Ga6La4O15 (Cm, #8)
functional: r2SCAN
magnetic moment: 0.00 μB per atom

Al2KNaTe4 (P4/mcc, #124)
functional: r2SCAN
magnetic moment: 0.00 μB per atom

Zn2AlAsSe2 (Cmc21)
functional: r2SCAN+rVV10
magnetic moment: 0.00 μB per atom

Ag2MgO4Sn (C2/m, #12)
functional: r2SCAN
magnetic moment: 0.00 μB per atom

Ca3AlSb3 (Pnma)
functional: r2SCAN
magnetic moment: 0.00 μB per atom

Au2GaSb (P-6m2, #187)
functional: r2SCAN
magnetic moment: 0.00 μB per atom

As4Ge3 (P-43m, #215)
functional: r2SCAN
magnetic moment: 0.00 μB per atom

Be2HP (Pmc21, #26)
functional: r2SCAN+rVV10
magnetic moment: 0.00 μB per atom

AgIn2RbTe4 (C2/c, #15)
functional: r2SCAN
magnetic moment: 0.00 μB per atom

AlBa2RbTe4 (Pnma, #62)
functional: r2SCAN+rVV10
magnetic moment: 0.00 μB per atom

BiO6Sb3 (P21, #4)
functional: r2SCAN+rVV10
magnetic moment: 0.00 μB per atom

Cd2S3Zn (Imm2, #44)
functional: r2SCAN
magnetic moment: 0.00 μB per atom

GeSi3Ti4 (P21/m, #11)
functional: r2SCAN
magnetic moment: 0.00 μB per atom

CoGe (Pnma)
functional: r2SCAN
magnetic moment: 0.00 μB per atom

Ag2HgSSe3Si (Cm, #8)
functional: HSE06+D3
magnetic moment: 0.00 μB per atom

PdPtSe2 (Pmmm)
functional: r2SCAN+rVV10
magnetic moment: 0.00 μB per atom

LiTiWO4 (P4122)
functional: r2SCAN+U
magnetic moment: 0.00 μB per atom

Cu2O4Sr (Cmmm, #65)
functional: HSE06
magnetic moment: 0.00 μB per atom

AlInSb2 (I-42d, #122)
functional: HSE06
magnetic moment: 0.00 μB per atom

Ba3Cs2O (Pmmn, #59)
functional: r2SCAN
magnetic moment: 0.00 μB per atom

BiCa2Ge2LaO9 (P21/c, #14)
functional: r2SCAN
magnetic moment: 0.00 μB per atom

IIn2Rb2Sb2 (I4/mmm, #139)
functional: PBEsol
magnetic moment: 0.00 μB per atom

Zr3Zn (P4/mmm)
functional: PBEsol
magnetic moment: 0.00 μB per atom

GeSc2Se2 (P4/nmm, #129)
functional: r2SCAN
magnetic moment: 0.00 μB per atom

BaCsP (Pnma, #62)
functional: r2SCAN+rVV10
magnetic moment: 0.00 μB per atom

yttrium indium oxide (R-3, #148)
functional: HSE06+D3
magnetic moment: 0.00 μB per atom

Be2CoCuO4 (P-3m1, #164)
functional: r2SCAN+U
magnetic moment: 0.00 μB per atom

bismuth arsenide (Fm-3m, #225)
functional: r2SCAN+rVV10
magnetic moment: 0.00 μB per atom

Fe5O12Ti2W (P1, #1)
functional: r2SCAN+U
magnetic moment: 0.00 μB per atom

CuGaLiMg (F-43m, #216)
functional: r2SCAN
magnetic moment: 0.00 μB per atom

BiTe5 (Cmcm, #63)
functional: rev-vdW-DF2
magnetic moment: 0.00 μB per atom

B2TaW (Imma, #74)
functional: r2SCAN
magnetic moment: 0.00 μB per atom